DFT results

With PBEsol, we obtain for a vanadium-for-Cd substitution in CdHg₂SeTe₂ (I-4m2) (1/5 substitution) (remark: doubtful: the moment doesn't fit the electron count, so bands are partly filled on this k-mesh) a total spin moment per cell of 2.75 μ_B and a maximum site-projected spin moment of 2.211 μ_B.

With vdW-DF3-opt1, we obtain for Vac_{W}⁰ in WRu₂Zn (Fm-3m) (32 atoms per supercell) a density of states N(E) averaged over approximately E_F ± 0.4 eV of 0.548 states/eV per atom.

Calculations on Vac_{Nb}⁰ in KSrNb₂O₆F (Immm) (44-atom supercell, referenced to the pure elements) with PBEsol yield a ΔE_f of 12.52 eV.

Calculations on YLuTa₂O₈ (I-4) with r2SCAN yield a hole effective mass (harmonic mean over directions) of 2.042 m0 and a median of the optical transition energies of 9.263 eV.

Calculations on Cu_{Si} (site 2 of 3) in orthorhombic BaSi₂ (1/16 substitution) with PBEsol (remark: doubtful) yield a total spin moment per cell of 0.120 μ_B and a maximum site-projected spin moment of 0.007 μ_B.

With PBEsol, we obtain for Nb_{U} in K₂UO₄ (Cmmm) (with 12.5% niobium) a total spin moment per cell of 0.992 μ_B and a maximum site-projected spin moment of 0.147 μ_B.

With r2SCAN, we obtain for HfRh2Zn (Fm-3m) an a of 6.227 angstrom.

With N12, we obtain for Al_{Si} in Pt₃Si (Pnma) (1/8 substitution) (remark: doubtful: it includes the strain energy of another functional's geometry) an energy of substitution of -0.18 eV.

Calculations on hexagonal ZnTiO₃ with Hartree-Fock yield a computed band gap of 14.07 eV. When it is measured, the band gap is 3.1 eV.

Calculations on TbIr₂B₂ (Fddd) with MACE-MPA-0 (machine-learned potential) yield a formation enthalpy of -0.75 eV atom⁻¹.

With r2SCAN, we obtain for Au_{Sc} in zircon-type ScVO₄ (1/6 substitution) an energy of substitution of 11.76 eV.

With r2SCAN+D3(BJ), we obtain for a two-dimensional crystal of HfTaNb₂S₈ (C2/m) (2 layers thick) an E_vac − E_F of 5.61 eV.

Calculations on the CsKZn₂As₂(11-20) surface (P-3m1) (6.3 Å thick layer) with r2SCAN+D4+SOC (remark: doubtful: it includes the strain energy of another functional's geometry) yield a specific surface energy of 0.49 J/m2.

Calculations on Vac_{Au}⁰ in BaAuCu (P-6m2) (24 atoms per supercell) with r2SCAN+SOC (remark: doubtful) yield a density of states N(E) averaged over approximately E_F ± 0.4 eV of 0.435 states/eV per atom.

Calculations on TiIn₃Al₄N₈ (P3m1) with mBEEF yield a density of states N(E) averaged over approximately E_F ± 0.4 eV of 0.141 states/eV per atom.

With r2SCAN+rVV10, we obtain for MnTeMoO6 (P21212) (remark: not the ground state) an a of 5.092 angstrom, a lattice constant b of 5.278 angstrom, a unit cell dimension c of 8.874 angstrom, a volumetric mass density of 5.215 g/cc, a nearest-neighbor distance averaged over all atoms of 1.851 angstrom and a mean layer spacing of 8.873 angstrom.

With HSE06, we obtain for Nᵢ⁰ in Pt₃In (C2/m) (Pt-rich environment, 32 atoms per supercell) (remark: doubtful: it includes the strain energy of another functional's geometry) a ΔE_f of 3.13 eV.

With r2SCAN+SOC, we obtain for Re_{Ta} in Ta₂GaC MAX phase (1/16 substitution) a density of states N(E) averaged over approximately E_F ± 0.4 eV of 0.356 states/eV per atom.

Calculations on In_{Cd} (site 4 of 5) in Cd₅ZnSTe₅ (P3m1) (1/15 substitution) with r2SCAN (remark: doubtful: the moment doesn't fit the electron count, so bands are partly filled on this k-mesh) yield a computed largest E_g near the Fermi energy of 0.327 eV and a computed E_LUMO − E_HOMO of 0.000 eV.

With GAM, we obtain for the HgGeSb₂(110) surface (I-42d) (11.2 Å thick layer) a computed band gap of 0.21 eV.

With r2SCAN, we obtain for Vac_{Hg}⁰ (next to 4 Se) in Cd₅Hg₃Se₆Te₂ (P1) (32-atom supercell, referenced to the pure elements) a ΔE_f of 2.27 eV.

Calculations on Cd_{Li} (site 2 of 2) in defect antifluorite Li₆CoO₄ (1/24 substitution) with r2SCAN+rVV10 yield a total spin moment per cell of 11 μ_B and a maximum site-projected spin moment of 2.476 μ_B.

With r2SCAN+SOC, we obtain for the Pd₃AuBi₆Sb₂(0001) surface (R-3) (7.9 Å thick layer) (remark: doubtful: it includes the strain energy of another functional's geometry) a specific surface energy of 0.42 J/m2.

With MACE-MPA-0+D3(BJ) (machine-learned potential), we obtain for Ag_{Na} (site 1 of 2) in weberite-type Na₂Te₂O₇ (1/8 substitution) an energy of substitution of 3.33 eV.